Calculated properties

Q: What does r2SCAN+rVV10 with HSE06 band edges give for I4/m Nb5Te4(110) on P4mm BaTiO3(210) (remark: this method failed a lab check: a barrier's change between two metals on one substrate)?
A: The electron barrier is 0.11 eV and the hole barrier is 3.18 eV.

Q: What does r2SCAN meta-GGA give for YIn on c-BN(001)?
A: The interface energy is 2.30 J/m².

Q: What does r2SCAN with HSE06 band edges give for the ZrW$_2$–aluminum nitride (000$\bar{1}$) interface (remark: this method failed its lab check)?
A: The electron barrier is 1.23 eV and the hole barrier is 4.37 eV.

Q: What does r2SCAN+rVV10 with HSE06 band edges give for Im-3m Ta(100) on I4/mmm Ba2HfS4(001) (remark: this method failed a lab check: a barrier's change between two metals on one substrate)?
A: The electron barrier is -1.00 eV and the hole barrier is 2.62 eV.